Y8Ge3PSe4 (R-3m); r2SCAN; mean Bader basin volume (Y) 16.0 Å³; mean Bader basin volume (Ge) 34.1 Å³; mean Bader basin volume (P) 32.0 Å³; mean Bader basin volume (Se) 33.2 Å³
Cm6HfO12 (R-3, #148); r2SCAN; volume 14.7 Å³ per atom
Sc6Pt2C (P21/c); r2SCAN; resistivity times mean free path along worst axis 44.4 ×10⁻¹⁶ Ω m²
Zr2Co2Al (P4/mbm); r2SCAN; largest spin moment within a sphere 1.27 μB; mean spin splitting in the top 1 eV of filled states 0.056 eV; mean spin splitting in the bottom 1 eV of empty states 0.074 eV; largest spin polarisation of a current 7 %; best other order less best altermagnet 12 meV per magnetic atom
BaSrMgS3 (Pnma, #62); r²SCAN+rVV10 shifted to the HSE06 gap; onset of direct absorption at 1 per μm 3.68 eV; calculated onset above band gap 0.38 eV; onset of direct absorption at 10 per μm 4.53 eV; direct absorption at 589 nm 0.00 per μm; efficiency of an ideal solar cell 0.5 μm thick by direct absorption 0.5 %
Tl2CoCr2Se6 (C2/m, #12); r2SCAN; nearest neighbours (Co–Se) 2.42 Å; nearest neighbours (Cr–Se) 2.51 Å; nearest neighbours (Tl–Se) 3.18 Å
Sc3Ta3Ru10B4 (Amm2, #38); r2SCAN; nearest neighbours (Ru–B) 2.19 Å; nearest neighbours (Ta–Ru) 2.63 Å; nearest neighbours (Sc–B) 2.70 Å
HfZrS6 (Pm); r²SCAN + SOC; valence spin splitting 6 meV; conduction spin splitting 0.00 meV
molybdenum dioxide (MoO2) (Pnma, #62); r²SCAN+U; calculated whole band gap of the insulating spin 4.31 eV
CoS6F2 (P-1); HSE06; calculated least direct gap 2.61 eV
tetraberyllium boride (Be4B) (P4/nmm, #129); r2SCAN; states at the Fermi level 0.087 per eV per atom
Ti2CrCoIr2Ga2 (P-4m2, #115); r2SCAN; elastic constant (C11) 346 GPa; elastic constant (C12) 78.6 GPa; elastic constant (C13) 157 GPa; elastic constant (C33) 261 GPa; elastic constant (C44) 136 GPa; elastic constant (C66) 63.8 GPa
FrK2Ga9 (I-4m2, #119); r2SCAN; energy above hull 13 meV/atom; density 5.17 g/cm³; formation energy with spin-orbit coupling -0.199 eV/atom
Y4CoGa (C2/c, #15); r2SCAN; states at the Fermi level 0.65 per eV per atom
BiScIn2S6 (P21/m); r²SCAN+rVV10; mean Bader basin volume (Bi) 22.7 Å³; mean Bader basin volume (Sc) 10.6 Å³; mean Bader basin volume (In) 15.1 Å³; mean Bader basin volume (S) 28.6 Å³
Mg2GeSiN4 (Pmn2_1, #31); r2SCAN; mean electron mass 0.31 electron masses